Calculated properties

Task: estimate the r2SCAN+rVV10 result for Dy3CdO2(BH4)2Br3F2 (P3) (remark: or more).
Answer: electron effective mass in the heaviest direction 50 m_0 and effective hole mass mh* along the direction of largest mass 50 m_0

Q: What does r2SCAN+rVV10 give for Sr4AcAsSe4 (P2_1/m)?
A: The G is 32 GPa and the modulus of elasticity in tension is 80 GPa.

Task: estimate the r2SCAN result for TiPtGa (P6_3/mmc).
Answer: bulk modulus B 170 GPa

Task: estimate the r2SCAN result for AgCuGaBS4 (I-4).
Answer: clamped-ion permittivity ε∞ computed with the r2SCAN functional 7.22

Q: What does r2SCAN give for Pd5Te (C2/m)?
A: The bulk modulus B is 146 GPa.

Q: What does an estimate of Ce³⁺'s light (r2SCAN+U ΔSCF and a learned potential's force constants, scaled to measurement) give for Ca14Ac7P6NI28 (P3)?
A: The estimated photon energy of 5d → 4f emission from trivalent cerium is 1.91 eV.

Task: estimate the r2SCAN result for BaCo2Ge2 (I4/mmm).
Answer: density ρ 6.59 g/cm3, energy above the convex hull of competing phases 53 meV/atom, cohesive energy 4.18 eV/atom and DOS at EF 0.29 per eV per atom

Task: estimate the r2SCAN+rVV10 result for SrMgSi2S6 (I4/mcm).
Answer: formation energy -1.25 eV/atom

Q: What does r2SCAN give for Lu2InSi2 (Pbam)?
A: The formation energy is -0.64 eV/atom.

Task: estimate the r2SCAN+rVV10 result for InTaF8 (Cmmm).
Answer: density ρ 5.74 g/cm3, energy above the convex hull of competing phases 80 meV/atom and cohesive energy 4.96 eV/atom

Q: What does r2SCAN+rVV10 give for MgAlAsTe (Pca21)?
A: The mean atomic volume is 27.4 A^3/atom.

Task: estimate the PBEsol result for Ba6AgS5 (P-3m1).
Answer: mean atomic volume 32.6 A^3/atom

Task: estimate the r2SCAN+rVV10 result for BaBi2V4O16 (P-3).
Answer: formation energy -2.09 eV/atom

Q: What does r2SCAN give for monticellite (calcium magnesium orthosilicate)?
A: The bulk modulus B is 111 GPa.
In the lab, CaMgSiO4 (Pnma) shows a bulk modulus of 113 GPa (monticellite, single crystal, pressure derivative assumed 4, static compression XRD).

Task: estimate the r2SCAN result for the (10-1) surface plane of MgTa2C3 (C2/m).
Answer: work function φ 4.27 eV

Task: estimate the r2SCAN result for the (111) surface plane of C54 titanium disilicide.
Answer: specific surface energy 1.62 J m⁻²